When MgWO3 [P-1] is calculated with DFT-r2SCAN, the D_calc is 7.97 g/cm^3, the energy above the convex hull of competing phases is 125 meV/atom and the E_coh is 6.03 eV per atom.

When the (112) surface plane of Fe₅Pt₃ [#139] is calculated with DFT-r2SCAN, the specific surface energy is 2.12 J m-2.

When the (100) surface plane of Fe₄Rh₃Ir₉ [#221] is calculated with DFT-r2SCAN, the specific surface energy is 2.77 J m-2.

We ran DFT-r2SCAN on RaSnWO₆ [#11] and found that its D_calc is 7.44 g/cm^3, its energy above the convex hull of competing phases is 94 meV/atom and its E_coh is 5.72 eV per atom.

We ran DFT-r2SCAN on the (100) surface plane of pyrite-type magnesium ditelluride and found that its E_vac − E_VBM is 5.28 eV.

We ran r2SCAN+U on LiVO2 [I41/amd] and found that its D_calc is 4.25 g/cm^3 and its energy above the convex hull of competing phases is 20 meV/atom. Experiment gives LiVO2 (R-3m) a density of 4.4 g/cm³.

When Sr₂TiSiO₆ [#5] is calculated with DFT-r2SCAN, the D_calc is 4.08 g/cm^3, the energy above the convex hull of competing phases is 92 meV/atom and the E_coh is 6.27 eV per atom.

When RbSrBi₆ [#225] is calculated with r2SCAN+rVV10, the bulk modulus K is 44 GPa.

When ErCoGe [P-62m] is calculated with PBEsol+DMFT at 600 K with a fixed double counting, paramagnetic (remark: 4f levels left out; 4f moments left out), the DMFT bandgap Eg in the PM phase is 0.0 eV, the DMFT mass enhancement is 2.00, the Sommerfeld coefficient γ per formula unit from DMFT is 9.1 mJ/(mol K²), the max. local √⟨m_z²⟩ (DMFT) is 1.56 μ_B and the largest screened local moment along one axis from paramagnetic DMFT is 0.60 μ_B.

When Sc₃Fe₂Ge₃ [#63] is calculated with DFT-r2SCAN, the largest local moment is 2.32 μ_B, the saturation magnetic polarisation Js is 0.00 T, the Fermi-level spin polarization magnitude is 0.00 % and the energy gain of the FM state over the most stable alternative spin configuration is -26 meV per magnetic atom.

When Bi₂TiO₅ [#99] is calculated with optB86b-vdW, the mean atomic volume is 15.7 Å^3/atom.

We ran rev-vdW-DF2 on Cs₂BaTiSe₅ [#62] and found that its formation energy is -1.27 eV per atom.

We ran DFT-r2SCAN on Co2Be2H [P4/mmm] and found that its formation energy is -0.04 eV per atom.

When InCmO3 [R3c] is calculated with DFT-HSE06, the theoretical electronic band gap is 3.61 eV.

When Cu₂VO₅ [#58] is calculated with DFT-r2SCAN, the mean atomic volume is 13.0 Å^3/atom.

We ran r2SCAN+rVV10 on Pt₃RhO₅ [#84] and found that its formation energy is -0.62 eV per atom.